Calculated properties

amorphous-phase Ga2O3, O vacancy (charge +1; the missing O was bonded to 3 Ga; nearest metals Ga at 1.9 Å, Ga at 2.0 Å, Ga at 2.2 Å, Ga at 3.1 Å and Ga at 3.3 Å) by HSE06 (remark: not checked against measurements; a learned potential made the glass) => relative energy referenced to the average of the two adjacent charge states (if positive, not stable at any Fermi level) 0.38 eV
amorphous Ga-Zn oxide (Ga:Zn = 1:2), O vacancy (charge +1; the missing O was bonded to 1 Ga and 3 Zn; nearest metals Ga at 2.0 Å, Zn at 2.2 Å, Zn at 2.3 Å, Zn at 2.7 Å and Zn at 3.3 Å) by HSE06 (remark: not checked against measurements; a learned potential made the glass) => relative energy referenced to the average of the two adjacent charge states (if positive, not stable at any Fermi level) 0.68 eV
amorphous InGaZnO4 (cooled at 3 K/ps), O vacancy holding one H (charge 0; as H on metal; the missing O was bonded to 3 In; nearest metals In at 2.1 Å, In at 2.1 Å, In at 2.2 Å, Zn at 2.9 Å and Ga at 3.5 Å) by HSE06 (remark: not checked against measurements; a learned potential made the glass; it may ionize in a larger cell) => relative energy referenced to the average of the two adjacent charge states (if positive, not stable at any Fermi level) 0.74 eV
amorphous In-Zn oxide (In:Zn = 1:3), O vacancy (charge +1; the missing O was bonded to 1 In and 3 Zn; nearest metals Zn at 1.9 Å, Zn at 1.9 Å, Zn at 2.5 Å, In at 2.6 Å and In at 3.3 Å) by HSE06 (remark: not checked against measurements; a learned potential made the glass; it may ionize in a larger cell) => relative energy referenced to the average of the two adjacent charge states (if positive, not stable at any Fermi level) 1.14 eV
amorphous oxide with a metal composition of In:Ga:Zn = 1:1:2, O vacancy (charge +1; the missing O was bonded to 1 In, 1 Ga and 2 Zn; nearest metals In at 1.6 Å, Zn at 2.3 Å, Zn at 2.5 Å, Ga at 2.7 Å and Zn at 3.5 Å) by HSE06 (remark: not checked against measurements; a learned potential made the glass) => relative energy referenced to the average of the two adjacent charge states (if positive, not stable at any Fermi level) 1.14 eV
amorphous Ga-Zn oxide (Ga:Zn = 1:1), O vacancy holding one H (charge 0; as H on metal; the missing O was bonded to 1 Ga and 3 Zn; nearest metals Zn at 1.7 Å, Zn at 2.0 Å, Ga at 2.2 Å, Zn at 2.7 Å and Ga at 3.3 Å) by HSE06 (remark: not checked against measurements; a learned potential made the glass) => relative energy referenced to the average of the two adjacent charge states (if positive, not stable at any Fermi level) 0.89 eV
amorphous oxide with a metal composition of In:Ga:Zn = 4:1:1, O vacancy (charge +1; the missing O was bonded to 2 In and 1 Ga; nearest metals In at 1.9 Å, In at 2.0 Å, Ga at 2.8 Å, In at 3.2 Å and In at 4.0 Å) by HSE06 (remark: not checked against measurements; a learned potential made the glass; it may ionize in a larger cell) => relative energy referenced to the average of the two adjacent charge states (if positive, not stable at any Fermi level) 0.70 eV
a-InZnO (In:Zn = 1:5), O vacancy (charge +1; the missing O was bonded to 4 Zn; nearest metals Zn at 1.8 Å, Zn at 1.9 Å, Zn at 2.0 Å, Zn at 2.5 Å and Zn at 3.2 Å) by HSE06 (remark: not checked against measurements; a learned potential made the glass) => relative energy referenced to the average of the two adjacent charge states (if positive, not stable at any Fermi level) 0.48 eV
amorphous oxide with a metal composition of In:Ga:Zn = 3:1:2, O vacancy holding one H (charge 0; as H on metal; the missing O was bonded to 3 In and 1 Ga; nearest metals Zn at 1.7 Å, Ga at 1.8 Å, In at 2.5 Å, Zn at 2.9 Å and Zn at 3.5 Å) by HSE06 (remark: not checked against measurements; a learned potential made the glass) => relative energy referenced to the average of the two adjacent charge states (if positive, not stable at any Fermi level) 1.89 eV
a-GaZnO (Ga:Zn = 2:1), O vacancy holding two H (charge +1; as two H on metals; the missing O was bonded to 2 Ga and 1 Zn; nearest metals Zn at 1.8 Å, Ga at 1.9 Å, Ga at 2.2 Å, Ga at 3.0 Å and Ga at 3.3 Å) by HSE06 (remark: not checked against measurements; a learned potential made the glass; the structure isn't a minimum in HSE06) => relative energy referenced to the average of the two adjacent charge states (if positive, not stable at any Fermi level) 2.48 eV
amorphous oxide with a metal composition of In:Ga:Zn = 1:3:6, O vacancy (charge +1; the missing O was bonded to 1 In, 1 Ga and 1 Zn; nearest metals Ga at 2.1 Å, In at 2.1 Å, Zn at 2.5 Å, Zn at 3.2 Å and Ga at 3.4 Å) by HSE06 (remark: not checked against measurements; a learned potential made the glass) => relative energy referenced to the average of the two adjacent charge states (if positive, not stable at any Fermi level) 0.78 eV
amorphous In-Zn oxide (In:Zn = 1:1), O vacancy (charge +1; the missing O was bonded to 3 In; nearest metals In at 2.2 Å, In at 2.2 Å, In at 2.4 Å, Zn at 3.2 Å and Zn at 3.4 Å) by HSE06 (remark: not checked against measurements; a learned potential made the glass; it may ionize in a larger cell) => relative energy referenced to the average of the two adjacent charge states (if positive, not stable at any Fermi level) 0.75 eV
amorphous In-Ga oxide (In:Ga = 2:1), O vacancy holding one H (charge 0; as H on metal; the missing O was bonded to 2 In and 2 Ga; nearest metals Ga at 1.9 Å, Ga at 2.1 Å, In at 2.2 Å, In at 2.6 Å and Ga at 3.4 Å) by HSE06 (remark: not checked against measurements; a learned potential made the glass; it may ionize in a larger cell) => relative energy referenced to the average of the two adjacent charge states (if positive, not stable at any Fermi level) 0.86 eV
amorphous oxide with a metal composition of In:Ga:Zn = 1:4:1, O vacancy (charge +1; the missing O was bonded to 1 In and 2 Ga; nearest metals Ga at 1.8 Å, Ga at 2.0 Å, In at 3.1 Å, Ga at 3.2 Å and Zn at 3.3 Å) by HSE06 (remark: not checked against measurements; a learned potential made the glass) => relative energy referenced to the average of the two adjacent charge states (if positive, not stable at any Fermi level) 1.18 eV
amorphous oxide with a metal composition of In:Ga:Zn = 2:3:1, O vacancy holding one H (charge 0; as H on metal; the missing O was bonded to 1 In and 2 Ga; nearest metals In at 2.0 Å, Zn at 2.2 Å, In at 3.1 Å, Ga at 3.2 Å and Ga at 3.2 Å) by HSE06 (remark: not checked against measurements; a learned potential made the glass) => relative energy referenced to the average of the two adjacent charge states (if positive, not stable at any Fermi level) 0.56 eV
amorphous oxide with a metal composition of In:Ga:Zn = 2:1:1, O vacancy (charge +1; the missing O was bonded to 2 In and 1 Ga; nearest metals In at 2.0 Å, In at 2.1 Å, Ga at 2.8 Å, Zn at 3.7 Å and Ga at 3.8 Å) by HSE06 (remark: not checked against measurements; a learned potential made the glass) => relative energy referenced to the average of the two adjacent charge states (if positive, not stable at any Fermi level) 0.48 eV